Task: estimate the DFT-LDA result for C8H12 in No. 15 (at 6 gigapascals).
Answer: directionally averaged hole effective mass (harmonic mean) 4.427 mₑ

Q: What does r2SCAN meta-GGA give for In2 O6 Pb3 in No. 139?
A: The directionally averaged hole effective mass (harmonic mean) is 1.367 mₑ and the median of the energy distribution of optical transitions is 5.300 eV.

Task: estimate the r2SCAN meta-GGA result for Be3Zn3S4Te2 in P3m1.
Answer: directionally averaged hole effective mass (harmonic mean) 0.371 mₑ

Task: estimate the rev-vdW-DF2 result for Mg1 Sc2 Te4 in No. 166.
Answer: directionally averaged hole effective mass (harmonic mean) 0.573 mₑ

Task: estimate the rVV10 result for C16H8F2N2S2 in No. 14 (remark: doubtful).
Answer: directionally averaged hole effective mass (harmonic mean) 1.188 mₑ

Task: estimate the rev-vdW-DF2 result for Bi2 Cd1 S4 in No. 166 (uniaxial [1-100] strain of -0.75%).
Answer: directionally averaged hole effective mass (harmonic mean) 0.894 mₑ, E_strain 0.332 meV atom⁻¹ and stress along the uniaxial loading direction (positive for tension) -0.534 GPa

Q: What does DFT (PBEsol) give for orthorhombic Bi2Se3 in Pnma (-0.75% biaxial strain in the (001) plane) (remark: doubtful)?
A: The directionally averaged hole effective mass (harmonic mean) is 0.308 mₑ.
Experimentally, unstrained Bi2Se3 (R-3m) has a hole mass of 0.125 m_e.

Q: What does rVV10 give for C6H4BrNO in No. 4 (remark: doubtful)?
A: The directionally averaged hole effective mass (harmonic mean) is 2.776 mₑ.